Computed values

## Zn4As2IBr (I-4), (100) in-plane biaxial strain of +0.8%
GGA-PBEsol results
remark: without LO-TO splitting
highest phonon wavenumber at q = 0 (without LO–TO splitting): 292 cm^-1

## Pb2HgSnSe4 (P2/m)
GGA-PBEsol results
remark: without LO-TO splitting
highest phonon wavenumber at q = 0 (without LO–TO splitting): 146 cm^-1

## HfTaNi4Si4 (Cmmm), at 10 gigapascals
HSE06 hybrid DFT results
remark: without LO-TO splitting
highest phonon wavenumber at q = 0 (without LO–TO splitting): 578 cm^-1

## lithium hexafluorotitanate (Li2TiF6) (Fm-3m)
DFT-LDA results
remark: without LO-TO splitting
highest phonon wavenumber at q = 0 (without LO–TO splitting): 659 cm^-1